The (100) face of TiCa<sub>2</sub>O<sub>4</sub> in Pnma (Ca-terminated, with 2 O beneath, from the bulk band edges) was studied in hybrid DFT (HSE06), where its valence band maximum below the vacuum level equals 5.40 eV.
The (010) surface of alpha-FeP4 in P21/c (ending in half a plane of Fe over 2 P, 2 P and Fe, from the bulk band edges) was studied in hybrid DFT (HSE06), where its valence band maximum below the vacuum level equals 5.86 eV.
Within DFT (r2SCAN), the (100) face of BiLaBa<sub>2</sub>O<sub>6</sub> in C2/m (terminated by 2 O, with LaBi beneath, from the bulk band edges) is found to have a valence band maximum below the vacuum level of 5.32 eV.
Within hybrid DFT (HSE06), the (10-11) face of Ca<sub>2</sub>BaP<sub>2</sub> in P-3m1 (Ca-terminated, with P beneath, from the bulk band edges) is found to have a valence band maximum below the vacuum level of 3.66 eV.
Within hybrid DFT (HSE06), the (0001) face of RhZnF<sub>6</sub> in R-3 (Zn-terminated, with 3 F beneath, from the bulk band edges) is found to have a valence band maximum below the vacuum level of 10.97 eV.
Within r2SCAN+rVV10, the (001) face of GaY<sub>5</sub>S<sub>9</sub> in P-1 (terminated by 2 S, with Y beneath, from the bulk band edges) is found to have a valence band maximum below the vacuum level of 6.38 eV.
The (100) face of ZnCdMg<sub>30</sub>O<sub>32</sub> in P4/mmm (Mg<sub>6</sub>CdZnO<sub>8</sub>-terminated, with Mg<sub>8</sub>O<sub>8</sub> beneath, from the bulk band edges) was studied in DFT (r2SCAN), where its valence band maximum below the vacuum level equals 4.64 eV.
The (100) face of ordered Mg<sub>0.25</sub>Zn<sub>0.75</sub>F<sub>2</sub> in Cm (F-terminated, with Zn and 2 F beneath, from the bulk band edges) was studied in DFT (r2SCAN), where its valence band maximum below the vacuum level equals 8.28 eV.
Within hybrid DFT (HSE06), the (01-12) face of 33R-carborundum (Si-terminated, with C (out of SiC) and Si beneath, from the bulk band edges) is found to have a valence band maximum below the vacuum level of 6.13 eV. In the lab, SiC (cubic, F-43m) shows an ionisation energy of 7 eV (photoemission threshold).
Within hybrid DFT (HSE06), the (100) face of strontium selenite (SrSeO<sub>3</sub>) in Pnma (O-terminated, with Se beneath, from the bulk band edges) is found to have a valence band maximum below the vacuum level of 6.44 eV.
The (101) face of dipotassium pentafluoroaluminate (K<sub>2</sub>AlF<sub>5</sub>) in P4/mmm (terminated by 2 F, with KAl beneath, from the bulk band edges) was studied in hybrid DFT (HSE06), where its valence band maximum below the vacuum level equals 9.65 eV.
Within DFT (r2SCAN), the (001) face of Bi<sub>2</sub>TeO<sub>6</sub> in Cmce (terminated by a half-occupied layer of Bi<sub>2</sub>Te, with O beneath, from the bulk band edges) is found to have a valence band maximum below the vacuum level of 5.48 eV.
Within DFT (r2SCAN), the (110) face of luzonite-type In<sub>0.25</sub>Ga<sub>0.75</sub>N (N-terminated, with 2 Ga beneath, from the bulk band edges) is found to have a valence band maximum below the vacuum level of 6.09 eV.
Within r2SCAN+rVV10, the (100) face of InSeF in C2/m (Se-terminated, with F beneath, from the bulk band edges) is found to have a valence band maximum below the vacuum level of 6.20 eV.
Within DFT (r2SCAN), the (10-11) surface of Al6Ge5 in R-3c (ending in Al over Al and Ge, from the bulk band edges) is found to have a valence band maximum below the vacuum level of 4.60 eV.
The (10-11) face of SnBi<sub>2</sub>SrS<sub>6</sub> in R3 (terminated by a half-occupied layer of S, with Bi, S and S beneath, from the bulk band edges) was studied in r2SCAN+rVV10, where its valence band maximum below the vacuum level equals 5.84 eV.